Simulation summary

Zr2ScFe2Cu intermetallic in I4mm
functional: SevenNet-0 (machine-learned potential)
energy of formation: -0.21 eV per atom

K2N2F in C2/m
functional: rMS-RPBEl
remark: doubtful: it includes the strain energy of another functional's geometry
energy of formation: -0.95 eV per atom

Rh2Ni intermetallic in Pmmn
functional: r²SCAN
energy of formation: 0.04 eV per atom

LaCuGa3 intermetallic in I4mm
functional: BLYP
remark: doubtful: it includes the strain energy of another functional's geometry
energy of formation: -0.45 eV per atom

Pt10In5Ga in P2/m
functional: HSE06
energy of formation: -0.63 eV per atom

Rh2NiIn3 intermetallic in P-3m1
functional: HSE06
remark: doubtful: it includes the strain energy of another functional's geometry
energy of formation: -0.48 eV per atom

yttrium fluoroselenide in P-6m2
functional: SCAN
energy of formation: -3.20 eV per atom

Br4Cl2HfIn2 in C2/m
functional: r2SCAN+SOC
remark: doubtful: it includes the strain energy of another functional's geometry
energy of formation: -1.47 eV per atom